First-principles data

We ran r2SCAN+rVV10 on the reaction P-O + NH3 → P-NH2 + H-O of one molecule with one P-O bond in amorphous Si28B6P4O75 (BPSG, 3 B : 2 P : 14 Si) (at one 1.58 Å bond picked as typical, with the attacked P bonded to 4 O, and the leaving O to 1 B and 1 P at an angle of 140° to the bond, at the transition state) (remark: the glass is a bond-switching model; other bonds change too) and found that its d(P–O) between the attacked and leaving atoms is 2.46 angstrom, its distance between the attacked P and the N of the molecule is 1.75 angstrom, its distance between the attacking molecule's nitrogen and the transferring hydrogen is 1.06 angstrom and its interatomic distance between the departing O and the migrating H is 2.10 angstrom.